First-principles data

Within DFT-PBEsol, MgHg4S5 (space group R3m, #160) is found to have a lowest optical phonon at the zone centre (negative if imaginary) of 19.47 cm⁻¹.
Within HISS, Ca3Zn (space group Pm-3m) is found to have a lowest optical phonon at the zone centre (negative if imaginary) of 56.90 cm⁻¹.
Within DFT-PBEsol, In3ScAl2Sb6 (space group Pmm2, #25) is found to have a lowest optical phonon at the zone centre (negative if imaginary) of 24.43 cm⁻¹.
Pd5Ag (space group P4/mmm, #123) was studied in DFT-HSE06, where its lowest optical phonon at the zone centre (negative if imaginary) equals 58.23 cm⁻¹.
Within DFT-r2SCAN, RhNi2Mg3 (space group P4/mmm, #123) is found to have a lowest optical phonon at the zone centre (negative if imaginary) of 120.1 cm⁻¹.
Within DFT-HSE06, MgHgZn2Se4 (space group P-4m2, #115) (-1.5% (001) biaxial strain) is found to have a lowest optical phonon at the zone centre (negative if imaginary) of 30.56 cm⁻¹.
PdPb2 (space group I4/mcm, #140) (at the lattice parameters of PdIn2) was studied in HSE12s, where its lowest optical phonon at the zone centre (negative if imaginary) equals 65.09 cm⁻¹.
Ru3Si (space group Fm-3m, #225) was studied in DFT-PBEsol, where its lowest optical phonon at the zone centre (negative if imaginary) equals 106.9 cm⁻¹.
Within SevenNet-0 (machine-learned potential), NiAs-type CoS (space group P63/mmc) is found to have a lowest optical phonon at the zone centre (negative if imaginary) of -38.77 cm⁻¹.
Within DFT-r2SCAN, InAl2N3 (space group P3m1) (at 1.5 GPa) is found to have a lowest optical phonon at the zone centre (negative if imaginary) of 111.2 cm⁻¹, a mean lattice thermal conductivity at 300 K of 88.72 W/(m K), a lattice thermal conductivity across the c axis at 300 K of 109.2 W/(m K), a lattice thermal conductivity along the c axis at 300 K of 47.81 W/(m K) and a mean lattice thermal conductivity at 300 K with a single isotope of each element of 89.29 W/(m K).
Be3Zn2Se5 (space group R3m, #160) was studied in DFT-r2SCAN, where its lowest optical phonon at the zone centre (negative if imaginary) equals 45.70 cm⁻¹, its mean electronic relative permittivity equals 5.878, its long-wavelength refractive index (mean over directions) equals 2.424 and its birefringence (extraordinary less ordinary index) equals 0.017.
Within DFT-PBEsol, Ba4PbO5 (space group I4, #79) (+1% (001) biaxial strain) is found to have a lowest optical phonon at the zone centre (negative if imaginary) of -71.03 cm⁻¹, a mean electronic relative permittivity of 4.995, a long-wavelength refractive index (mean over directions) of 2.235 and a birefringence (extraordinary less ordinary index) of -0.040.
ZrAl3-type Pd3In (space group I4/mmm, #139) (-1% (100) biaxial strain) was studied in PET-MAD-S 1.6 (machine-learned potential), where its lowest optical phonon at the zone centre (negative if imaginary) equals 92.74 cm⁻¹.
Mo3S5Te (space group P3m1, #156) was studied in rVV10, where its lowest optical phonon at the zone centre (negative if imaginary) equals 19.29 cm⁻¹.
Within PET-OMAD-S (machine-learned potential), In5GaS8 (space group I-4) (+2% uniaxial strain along [110]) is found to have a lowest optical phonon at the zone centre (negative if imaginary) of 28.98 cm⁻¹.
Within HSE12, BaAgGe3 (space group I4mm, #107) is found to have a lowest optical phonon at the zone centre (negative if imaginary) of 79.55 cm⁻¹.